First-principles data

Crystal  Symmetry  System  Theory  Remark  Theoretical electronic band gap of the surface [eV]
TbFeO3  Pnma  (001) surface, ending in 2 O over O  r2SCAN+U  4f levels left out  2.68
BiAsTe3  P21/m  (10-1) surface, outermost layer 2 Te, subsurface As  r2SCAN+rVV10  -  0.66